DFT results

## Ni6CoPt (space group P-6m2)
r²SCAN+rVV10 results
remark: doubtful: it includes the strain energy of another functional's geometry
ΔEf: 0.0 eV/atom

## trigonal Al₂NiTi(112̄0) surface (space group P3m1), 9.8 Å thick film
PBEsol results
workfunction: 3.7 eV